Simulation summary

formula	space group	functional	result
CaIn₂TiO₆	No. 146	DFT (r2SCAN)	basal-plane hole effective mass 4.9 m_0; m_h* along c 6.9 m_0
RbCeBeSe₃	No. 11	r2SCAN+rVV10	hole effective mass along the b axis 15 m_0
KSr₂YBr₈	No. 10	r2SCAN+rVV10	hole effective mass at 19° from the normal to the bc plane 9.3 m_0; hole effective mass at 19° from the c axis 19 m_0; hole effective mass along the b axis 26 m_0
K₄OsO₄	No. 12	DFT (r2SCAN)	hole effective mass along a direction 23° from [101] 31 m_0; hole effective mass along the b axis 34 m_0; effective mass of holes in the [101̄] direction 44 m_0